Calculated properties

Formula & Space group & Case & Theory & Result \\
\hline
orthorhombic InAlSc$_{4}$N$_{6}$ & Cmmm & (010)-oriented surface, 6.7 Å thick film & DFT-PBE & mean distance to the nearest neighbour 2.134 Å; distance between the film's outermost nuclei 4.748 Å; shortest distance between two atoms 1.998 Å \\
Co & Fd-3m & (111) surface, 9.4 Å film & DFT-PBE & mean distance to the nearest neighbour 2.380 Å; distance between the film's outermost nuclei 7.452 Å; shortest distance between two atoms 2.255 Å \\
monoclinic Ge$_{2}$SSe & Cm & (010)-oriented surface, 7.7 Å thick film & DFT-PBEsol & mean distance to the nearest neighbour 2.483 Å; distance between the film's outermost nuclei 5.780 Å; shortest distance between two atoms 2.414 Å \\
AuPt & - & (110) surface slab, ~12 Å thick ({100} of the parent cubic lattice), outermost Au replaced by Pd & DFT-PBE & mean distance to the nearest neighbour 2.791 Å; height between the outermost atoms 9.961 Å; distance from a replaced site to the nearest atom of the rest of the film 2.815 Å \\
trigonal PbCdSeTe & P3m1 & (11$\bar{2}$0)-oriented surface, 9.2 Å thick film & DFT-PBEsol & mean distance to the nearest neighbour 2.703 Å; distance between the film's outermost nuclei 7.365 Å; shortest distance between two atoms 2.579 Å \\
AlB2-type CrB$_{2}$ & - & (11$\bar{2}$0)-oriented surface, 5.9 Å thick film & DFT-PBEsol & mean distance to the nearest neighbour 1.863 Å; distance between the film's outermost nuclei 4.571 Å; shortest distance between two atoms 1.673 Å \\
Ba2ZnO3 & C2/c & (001) surface, 6.2 Å film & DFT-PBEsol & mean distance to the nearest neighbour 2.133 Å; distance between the film's outermost nuclei 4.979 Å; shortest distance between two atoms 1.923 Å \\
orthorhombic CdBa$_{2}$As$_{2}$ & Cmc2$_{1}$ & (100)-oriented surface, 4.6 Å thick film & DFT-PBEsol & mean distance to the nearest neighbour 2.797 Å; distance between the film's outermost nuclei 6.587 Å; shortest distance between two atoms 2.604 Å \\
Hf2TiN3 & Immm & (001) surface, 4.7 Å film & DFT-PBE & mean distance to the nearest neighbour 2.165 Å; distance between the film's outermost nuclei 3.015 Å; shortest distance between two atoms 2.146 Å \\
orthorhombic ZrHfO$_{4}$ & Cmmm & (100)-oriented surface, 10.4 Å thick film & DFT-PBE & mean distance to the nearest neighbour 2.035 Å; distance between the film's outermost nuclei 9.496 Å; shortest distance between two atoms 1.979 Å \\
orthorhombic In$_{2}$Ca$_{3}$As$_{4}$ & Pnnm & (001)-oriented surface, 6.5 Å thick film & DFT-PBEsol & mean distance to the nearest neighbour 2.752 Å; distance between the film's outermost nuclei 4.766 Å; shortest distance between two atoms 2.625 Å \\
FeB-type NiY & Pnma & (010)-oriented surface, 8.1 Å thick film & DFT-PBEsol & mean distance to the nearest neighbour 2.545 Å; distance between the film's outermost nuclei 6.012 Å; shortest distance between two atoms 2.348 Å \\
TiO$_{2}$ & - & (001) surface slab, about 9 Å thick, with sulfur in place of the outermost oxygen & DFT (LDA) & mean distance to the nearest neighbour 1.911 Å; height between the outermost atoms 8.884 Å; distance from a replaced site to the nearest atom of the rest of the film 2.178 Å \\
Sn3H & - & sheet, with F for the outermost H & DFT-PBE & mean distance to the nearest neighbour 2.401 Å; height between the outermost atoms 12.34 Å; distance from a replaced site to the nearest atom of the rest of the film 1.944 Å \\
RuS2 & Pnnm & (001) surface, 3.6 Å film & DFT-r2SCAN & mean distance to the nearest neighbour 2.200 Å; distance between the film's outermost nuclei 2.487 Å; shortest distance between two atoms 2.200 Å \\
body-centered cubic Mo & - & (311)-oriented surface, 6.6 Å thick film & DFT-PBEsol & mean distance to the nearest neighbour 2.565 Å; distance between the film's outermost nuclei 5.723 Å; shortest distance between two atoms 2.513 Å \\